At the r²SCAN level, the point defect Ga$_{\mathrm{Al}}$ in Nb$_3$Al$_2$C (niobium aluminum carbide) (space group P4$_1$32) (site fraction 1/8) shows a lattice parameter a of 7.089 angstrom, a mean dopant-site bond length (CN = 12) of 2.878 angstrom and a per-atom volume change ΔV/V$_0$ of -0.252 %. According to HSE06+D3, the point defect Sb$_{\mathrm{S}}$ (site 3 of 7) in P$_2$S$_7$ (space group P-1) (site fraction 1/28) has a lattice parameter a of 6.237 angstrom, a b of 6.545 angstrom, a c-axis length of 11.58 angstrom, a mean dopant-site bond length (CN = 2) of 2.489 angstrom and a per-atom volume change ΔV/V$_0$ of 1.734 %. At the r²SCAN level, the point defect Ru$_{\mathrm{Ni}}$ in Cu3Au-type MnNi$_3$ (site fraction 1/24) (remark: doubtful) shows a lattice parameter a of 3.558 angstrom, a mean dopant-site bond length (CN = 12) of 2.541 angstrom and a per-atom volume change ΔV/V$_0$ of 0.822 %. According to PBEsol, the Ti-In compound Ti$_2$In (space group I4/mmm) has a lattice parameter a of 3.308 angstrom and a c-axis length of 9.819 angstrom. At the r²SCAN level, In$_3$AlAs$_2$Sb$_2$ (space group P3m1) shows a lattice parameter a of 4.391 angstrom and a c-axis length of 14.52 angstrom. At the r²SCAN level, the point defect Cd$_{\mathrm{Tl}}$ in NaLa$_2$TlTe$_4$ (sodium lanthanum thallium telluride) (space group P2/m) (site fraction 1/4) shows a lattice parameter a of 8.068 angstrom, a b of 4.651 angstrom, a c-axis length of 8.220 angstrom, a mean dopant-site bond length (CN = 6) of 3.326 angstrom and a per-atom volume change ΔV/V$_0$ of -1.477 %. According to r²SCAN, RuFeP4 (space group P2/m) has a lattice parameter a of 5.023 angstrom, a b of 2.820 angstrom, a c-axis length of 5.771 angstrom, a mass density of 5.704 g/cm^3, an average nearest-neighbor distance of 2.261 angstrom and a lattice parameter β (conventional cell) of 90.04 deg. When CrB2 (P6/mmm) is measured, the density is 5.2 g/cm³ (ceramic, bulk density). According to PBEsol, CrB$_2$ (chromium boride) (space group R-3m) has a lattice parameter a of 2.893 angstrom, a c-axis length of 19.03 angstrom, a mass density of 5.315 g/cm^3, an average nearest-neighbor distance of 1.847 angstrom and a shortest interatomic distance d$_{min}$ of 1.671 angstrom. According to r²SCAN, Ti$_2$As (titanium arsenide) (space group P31m) has a lattice parameter a of 6.793 angstrom and a c-axis length of 3.595 angstrom. At the PBEsol level, the Fe-Rh-Pt compound Fe$_5$RhPt$_2$ (space group I4/mmm) shows a lattice parameter a of 5.271 angstrom and a c-axis length of 7.316 angstrom. According to r²SCAN, Ca substituting for La (next to 12 La) in La7Zr (space group Fm-3m) (1 in 28) has a lattice parameter a of 10.33 angstrom, a mean dopant-site bond length (CN = 12) of 3.723 angstrom and a per-atom volume change ΔV/V$_0$ of 0.344 %. At the r²SCAN level, the point defect Ta$_{\mathrm{Cr}}$ in KLiCrO$_4$ (potassium lithium chromium oxide) (space group I-4) (site fraction 1/4) shows a lattice parameter a of 5.557 angstrom, a c-axis length of 8.173 angstrom and a per-atom volume change ΔV/V$_0$ of 3.682 %. According to HSE06+D3, the point defect P$_{\mathrm{C}}$ in NaCN$_4$H$_3$O (space group Pmma) (site fraction 1/4) has a lattice parameter a of 6.496 angstrom, a b of 5.824 angstrom, a c-axis length of 5.567 angstrom, a mean dopant–nearest-neighbour distance of 1.426 angstrom and a per-atom volume change ΔV/V$_0$ of 2.969 %. At the r²SCAN level, the point defect Mn$_{\mathrm{Cu}}$ in Cu-Sn compound Cu$_3$Sn (space group P6$_3$/mmc) (with 8.33% manganese) shows a lattice parameter a of 5.523 angstrom, a c-axis length of 4.321 angstrom, a mean dopant-site bond length (CN = 12) of 2.728 angstrom and a per-atom volume change ΔV/V$_0$ of 1.523 %. At the r²SCAN level, the point defect Au$_{\mathrm{Cu}}$ (site 2 of 3) in Ti-Cu-Zn compound TiCu$_3$Zn$_4$ (space group P4/mmm) (site fraction 1/12) shows a lattice parameter a of 3.962 angstrom, a c-axis length of 6.827 angstrom, a mean dopant-site bond length (CN = 12) of 2.772 angstrom and a per-atom volume change ΔV/V$_0$ of 1.346 %. At the r2SCAN+rVV10 level, Ge$_2$Sb$_4$S$_3$Te$_5$ (space group Cm) shows a lattice parameter a of 7.121 angstrom, a b of 4.112 angstrom and a c-axis length of 26.80 angstrom. According to PBEsol, the point defect F$_{\mathrm{O}}$ (site 3 of 4) in PdCuP$_2$O$_7$ (space group C2) (site fraction 1/21) (remark: not the ground state) has a lattice parameter a of 8.044 angstrom, a b of 8.175 angstrom, a c-axis length of 5.400 angstrom, a mean dopant–nearest-neighbour distance of 1.538 angstrom and a per-atom volume change ΔV/V$_0$ of 5.321 %. At the r²SCAN level, Pt2CuAl5 (space group Cmmm) shows a lattice parameter a of 5.547 angstrom, a b of 14.88 angstrom, a c-axis length of 2.825 angstrom, a mass density of 8.383 g/cm^3, an average nearest-neighbor distance of 2.654 angstrom and an average bond length from Pt to its 12 closest atoms of 2.722 angstrom. According to HSE06, the point defect Cl$_{\mathrm{F}}$ (next to 6 K) in FrK$_2$F$_3$ (francium potassium fluoride) (space group P-3m1) (with 3.7% chlorine) has a lattice parameter a of 4.028 angstrom, a c-axis length of 9.894 angstrom, a mean dopant-site bond length (CN = 6) of 2.978 angstrom and a per-atom volume change ΔV/V$_0$ of 2.231 %. At the r²SCAN level, Ba$_3$FeO$_4$ (barium iron oxide) (space group R-3c) shows a lattice parameter a of 7.875 angstrom and a c-axis length of 16.81 angstrom. According to r²SCAN, ZrTiGe$_2$O$_8$ (space group P2) has a lattice parameter a of 4.637 angstrom, a b of 5.359 angstrom and a c-axis length of 4.911 angstrom. At the r²SCAN level, Mn substituting for Sc in Sc3PtGa2Al3 (space group P-62m) (1 in 9) shows a lattice parameter a of 6.673 angstrom, a c-axis length of 4.090 angstrom, a mean dopant-site bond length (CN = 15) of 3.106 angstrom and a per-atom volume change ΔV/V$_0$ of -0.867 %. According to r²SCAN, the point defect Ba$_{\mathrm{La}}$ (site 2 of 3) in La-Rh compound La$_7$Rh$_3$ (space group P6$_3$mc) (site fraction 1/28) has a lattice parameter a of 10.14 angstrom, a c-axis length of 6.649 angstrom, a mean dopant-site bond length (CN = 2) of 3.122 angstrom and a per-atom volume change ΔV/V$_0$ of 1.267 %. At the r²SCAN level, Sb substituting for P (site 1 of 2) in Ga7P6As (space group R3) (1 in 12) shows a lattice parameter a of 10.34 angstrom, a c-axis length of 9.575 angstrom, a mean dopant-site bond length (CN = 4) of 2.572 angstrom and a per-atom volume change ΔV/V$_0$ of 2.606 %. According to r²SCAN, the Pt-Nb-Al compound Pt$_{12}$NbAl$_{17}$ (space group P-31m) has a lattice parameter a of 7.363 angstrom and a c-axis length of 10.35 angstrom. At the r²SCAN level, phosphorus at the tellurium position (P_Te) (site 2 of 2) in Y4SiSbTe2 (space group No. 10) (25% P) shows a lattice parameter a of 7.410 angstrom, a b of 4.284 angstrom, a c-axis length of 7.432 angstrom, a mean dopant-site bond length (CN = 6) of 3.033 angstrom and a per-atom volume change ΔV/V$_0$ of -3.024 %. At the r²SCAN level, vanadium incorporated on the niobium sublattice (site 1 of 2) in Nb-Mo-Sn compound Nb$_5$MoSn$_2$ (space group P-4m2) (with 10% vanadium) shows a lattice parameter a of 5.236 angstrom, a c-axis length of 5.242 angstrom, a mean dopant-site bond length (CN = 14) of 3.029 angstrom and a per-atom volume change ΔV/V$_0$ of -1.520 %. At the PBEsol level, the point defect Co$_{\mathrm{Ru}}$ in Ru-Ir-Ga compound RuIr$_6$Ga (space group P4/mmm) (site fraction 1/4) shows a lattice parameter a of 3.810 angstrom, a c-axis length of 7.654 angstrom, a mean dopant-site bond length (CN = 12) of 2.668 angstrom and a per-atom volume change ΔV/V$_0$ of -0.504 %. According to r²SCAN, TaWN (tantalum tungsten nitride) (space group P4/nmm) has a lattice parameter a of 3.078 angstrom, a c-axis length of 7.867 angstrom, a mass density of 16.87 g/cm^3, an average nearest-neighbor distance of 2.195 angstrom and an average distance from W to the nearest atom of 2.190 angstrom. At the PBEsol level, the point defect Mn$_{\mathrm{Bi}}$ (5-fold site) in Ba$_2$Ag$_4$Bi$_3$Sb (barium silver bismuth antimonide) (space group C222) (site fraction 1/9) shows a lattice parameter a of 6.916 angstrom, a b of 6.881 angstrom, a c-axis length of 11.52 angstrom, a mean dopant-site bond length (CN = 5) of 2.634 angstrom and a per-atom volume change ΔV/V$_0$ of -1.489 %. At the HSE06 level, Ag substituting for Cu in YCuSTe (space group R-3m) (25% Ag) shows a lattice parameter a of 4.436 angstrom, a c-axis length of 34.13 angstrom, a mean dopant-site bond length (CN = 4) of 2.792 angstrom and a per-atom volume change ΔV/V$_0$ of 2.307 %. According to r²SCAN, Sc$_3$BC$_3$ (space group P4/mmm) has a lattice parameter a of 3.338 angstrom and a c-axis length of 7.743 angstrom.